DFT results

[HSE06] quartz (silica) (P3221), O self-interstitial, charge -1, spin 1/2, about C1 symmetry, nucleus: O with 2 Si at 1.59 to 1.62 Å, 4.45 Å from the atom with the most spin: ¹⁷O principal hyperfine coupling constant (smallest in magnitude) = -6.04 MHz, oxygen-17 hyperfine interaction tensor eigenvalue with the middle absolute value = -6.11 MHz, principal component of A(¹⁷O) with the largest absolute value = -12.8 MHz, core-polarization contribution to the ¹⁷O isotropic hyperfine coupling constant = 1.49 MHz
[r²SCAN-D4//ωB97X-D3(BJ)] gas-phase electron-impact dissociative ionization MoFCl3 + e⁻ → F⁺ + MoCl3 + 2e⁻ (remark: not checked against measurements): thermochemical threshold E_th(0 K) = 22.39 eV